DFT results

triclinic As₄O₇ (space group P1̄, #2) / DFT-PBEsol / E_f -1.15 eV/atom